[r2SCAN ΔSCF] amorphous oxide with a metal composition of In:Ga:Zn = 1:1:2, O atom (neighbours Zn at 1.94 Å (which has 4 O), Zn at 1.94 Å (4 O), Zn at 2.00 Å (4 O), In at 2.25 Å (5 O)), non-defective cell, melt-quench realization 1 (remark: not checked against measurements; a learned potential made the glass): core-level O 1s binding-energy shift (relative to its element's mean in the defect-free film) = -0.29 eV
[r2SCAN ΔSCF] amorphous oxide with a metal composition of In:Ga:Zn = 5:1:3, O atom (neighbours Zn at 1.89 Å (which has 4 O), Zn at 1.98 Å (4 O), In at 2.08 Å (6 O), In at 2.32 Å (6 O)), non-defective cell, melt-quench realization 3 (remark: not checked against measurements; a learned potential made the glass): core-level O 1s binding-energy shift (relative to its element's mean in the defect-free film) = -0.14 eV
[r2SCAN+rVV10] non-crystalline SiO₂ with 4.1 surface OH groups per square nanometer, reaction O-H* + WF6 → O-WF5* + HF at a full inhibitor layer of acetic acid (bound by AcOH + OH* → C2H3O2* + H2O; 3.4 per nm²), less one molecule per cell,, surface cell area 1.45 nm² (remark: not checked against measurements; one patch of a glass that a learned potential made; the slab has a lower form): transition-state energy (relative to the separated reactants) = 0.39 eV, activation barrier (from the adsorbed state) = 0.80 eV, shift of the transition-state energy by the inhibitor (inhibited less uninhibited surface, each at its best site) = 0.44 eV, reaction energy (from the separated reactants to the adsorbed products) = -0.48 eV, reaction energy (from the separated reactants to the separated products) = -0.02 eV
[r2SCAN-D4//PBE0-D3(BJ)] the gas-phase reaction Zr(OMe)3(OEt) → Zr(OMe)3 + OEt (remark: not checked against measurements): bond dissociation enthalpy at 298 K = 443.1 kJ/mol